A molybdenum-for-antimony substitution in ZrSbSe in C2/m (on 1 of 10 sublattice sites) was studied in HISS, where its electronic DOS in a window of about ±0.4 eV centered on the Fermi energy equals 0.191 states/eV per atom.
A slab model of the (101̄0) surface of iron diboride (~10 Å thick, outermost Fe replaced by Co) was studied in PBEsol+DMFT, where its calculated band gap equals 0.0 eV.